Computed values

Na2TiWO6 (space group R3, no. 146) | GGA-PBE | calculated least direct gap: 2.38 eV
TiGeO3 (space group R-3, no. 148) | HSE06 | calculated least direct gap: 2.56 eV